| crystal | space group | system | theory | result |
|---|---|---|---|---|
| Mg2Pd4In3 | P-3m1 | Au substitutional on Pd (14-fold site), 1 out of 16 | hybrid DFT (HSE06) | substitution energy 0.72 eV |
| Ta3Pd | Cmmm | - | DFT (LDA) | density of states within about 0.2 eV of the Fermi level 0.958 states/eV per atom; mean Fermi velocity 4.028 10⁵ m/s |
| Mg5La6Ag | Cmmm | (100) surface, 8.2 Å film | r2SCAN+SOC | computed band gap 0.00 eV |
| Ga3Al5Sb8 | R3m | - | PET-MAD-S 1.6+D3(BJ) (machine-learned potential) | bulk modulus 52 GPa |